DFT results

niobium indium carbide MAX phase (ε$_{biax}$ = +1.5% in the (11-20) plane) was studied in CHGNet 0.3.0 (machine-learned potential), where its energy relative to the unstrained structure equals 2.340 meV atom⁻¹ and its mean biaxial stress (tension positive) equals 1.533 GPa.
KTaO$_3$ (potassium tantalate) [No. 148] was studied in PBE, where its theoretical energy gap equals 4.47 eV. In the lab, KTaO3 (Pm-3m) shows a band gap of 3.5 eV (n-type).
CsZrCl3 [P63/mmc] was studied in PET-OMat-S (machine-learned potential), where its compression modulus equals 16 GPa.
Within r²SCAN, Ni$_3$Ag$_3$Sn$_2$ [No. 6] is found to have a DOS near E$_F$ (about ±0.2 eV) of 0.495 states/eV per atom.